DFT results

We ran PBEsol on ordered Al$_{0.25}$In$_{0.75}$Sb$_{0.5}$P$_{0.5}$ (Cmm2, #35) (P = 3 GPa) and found that its length of lattice vector a is 8.429 Å, its b lattice parameter is 8.510 Å, its unit-cell parameter c is 6.012 Å, its crystal density is 5.212 g/cm³, its ⟨d$_{NN}$⟩ is 2.501 Å and its average distance from the Al site to its 4 nearest neighbors is 2.494 Å.
We ran bond-order (force field) on Cd5SeTe4 (R3m) (remark: without LO-TO splitting) and found that its highest optical phonon frequency at Γ is 208 1/cm.
When Fe$_3$GaO$_6$ (R3, #146) ((0001) in-plane biaxial strain of -0.5%) is calculated with PBE, the cell volume per atom is 10.1 Å3/atom.
When VHfTaC$_3$ (P$\bar{3}$m1, #164) (uniaxial [0001] strain of -1.6%) is calculated with PET-OMat-S (machine-learned potential), the ΔE vs. the undeformed cell is 3.674 meV/atom and the longitudinal stress in uniaxial tension (+) or compression (−) is -6.649 GPa.
We ran PBEsol on Pt$_2$Pd$_3$Ge$_2$Si$_3$ (P3m1, #156) (P = 2.5 GPa) and found that its computed bandgap is 0.00 eV.
We ran rigid-ion Morse (force field) on Mg$_5$Zn$_2$O$_7$ (I4/mmm, #139) (uniaxial [001] strain of +2.4%) and found that its ΔE vs. the undeformed cell is 3.652 meV/atom and its longitudinal stress in uniaxial tension (+) or compression (−) is 4.962 GPa.
We ran PBE on Fe5Mn3Pt2 (R-3m) and found that its cell volume per atom is 12.8 Å3/atom.
When MgZnO2 (Cm) (-1.2% uniaxial strain along [010]) is calculated with SevenNet-0 (machine-learned potential), the cell volume per atom is 12.3 Å3/atom.